Computed values

When the reaction Al* + 3 CH3SH(g) → Al vacancy holding 3 H + Al(SCH3)3(g) at a top Al atom (originally bonded to 3 O) on bare alpha-Al<sub>2</sub>O<sub>3</sub>(0001) (1.37 nm^2 surface supercell) is calculated with ωB97M-V//r2SCAN+rVV10 (remark: r2SCAN+rVV10 missed its lab check on which materials etch), the overall energy of reaction per atom etched is 0.43 eV.

We ran RPBE//rev-vdW-DF2 on Si2H6 adsorbed on Si-terminated tetragonal MoSi2(112) precovered with 6.5 Br per nm² (1.24 nm² cell) (remark: the same calculation in rev-vdW-DF2 missed its lab check on clean surfaces; the surface itself rearranges; the layer has a lower arrangement that the search missed) and found that its adsorption energy E<sub>ads</sub> (negative = bound) is 0.33 eV and its adsorption energy relative to that on the clean surface (positive = destabilized) is 0.12 eV.

When the perovskite compound BaTiO<sub>3</sub> (P4mm film in (001) orientation, in-plane lattice locked to LaNiO<sub>3</sub>, pseudocubic axes labeled so that a ≤ b) is calculated with DFT-LDA (remark: the same calculation in r2SCAN+rVV10 missed its lab check; the cell is polar, so this may be a frozen ferroelectric's response; r2SCAN+rVV10 missed a lab check of how strain shifts anatase's soft mode), the soft-mode frequency along the a axis is 186 cm⁻¹, the soft-mode frequency (E ∥ b) is 186 cm⁻¹, the frequency of the soft mode polarized along c is 170 cm⁻¹, the fractional soft-mode contribution to ε<sub>ion</sub> along a is 0.10, the fraction of the b-axis ionic permittivity due to the soft mode is 0.10 and the soft-mode fraction of the ionic dielectric constant along c is 0.61.

When AlH<sub>3</sub>(N(CH<sub>3</sub>)<sub>3</sub>)(a) → AlH<sub>3</sub>(a) + N(CH<sub>3</sub>)<sub>3</sub>(a) over Ru (0001) at a Cl precoverage of 5.9 per nm² (cell cross-section 1.02 nm^2) is calculated with harmonic transition-state theory on optB88-vdW//rev-vdW-DF2 (remark: the same calculation in rev-vdW-DF2 missed its lab check on clean surfaces' barriers; the barrier may be too high, as the path starts above the reactants' lowest state; may be too fast, as any rise to the separated fragments isn't counted), the log10 of the forward rate constant in s⁻¹ at 200 °C is -3.3, the log10 of the forward rate constant in s⁻¹ at 300 °C is -0.3, the log10 of the forward rate constant in s⁻¹ at 400 °C is 1.7 and the log10 of the reactive sticking probability at 300 °C, assuming no blocking by the layer is 0.0.

We ran DD-PBE0 on HSE06 geometries on In on Sn's site next to In on Sn's site in rutile SnO2 [P42/mnm] (charge -1, spin 1/2, about Cs symmetry, nucleus: Sn with 6 O at 2.05 to 2.08 Å, 4.76 Å from the atom with the most spin, mean of 2 alike) and found that its local spin population from Voronoi analysis is 0.000 electrons.

When heavily doped GaSb (F-43m) with 3.12% substitution of Ga by Ca ([Ca] = 5.5×10²⁰ cm⁻³) (periodic charge-neutral dopants, lattice of the undoped crystal from vdW-corrected r2SCAN (rVV10), site point group 3m, no spin-orbit coupling) is calculated with LAK on r2SCAN geometries (remark: not checked against measurements; another form is close in energy, and other methods may prefer it), the doping-induced valence band edge shift (aligned at the host cores) is 0.133 eV, the VBM spectral weight is 87 %, the calcium character of the valence band edge is 0.6 %, the CBM shift upon doping, with host-core alignment is 0.074 eV, the unfolded spectral weight of the conduction band minimum is 88 % and the atom-projected weight of Ca at the conduction band edge E<sub>C</sub> is 0.1 %.

We ran RPBE//rev-vdW-DF2 on HCHO(ads) → CH<sub>2</sub>(ads) + O(ads) on Mo(110) at a Br precoverage of 6.2 nm⁻² (cell cross-section 1.12 nm^2) (remark: any barrier to entering the layer is left out) and found that its E<sub>TS</sub> − E(gas-phase reactant) is -0.36 eV.

When thermal ALD of WSi2 on Si-terminated tetragonal WSi2(112) from W(CO)6, then SiH3N(CH3)2 (doses: 10 Pa for 2 s then 100 Pa for 10 s, with 5 s purges) is calculated with a mean-field microkinetic model on rev-vdW-DF2 (worse than guessing on published processes) (remark: this model missed its lab check; growth from the precursor alone may be false; the model has no sink for the precursor's carbon, so any that stays limits growth; saturation is unsure, as dense layers rebuild the surface; unlimited, CVD-like growth from an endless supply of gas, with solid SiC favoured; not yet steady), the net Si growth per cycle at 300 °C is 1.1 atoms/nm² and the net W growth per cycle at 300 °C is 0.54 atoms/nm².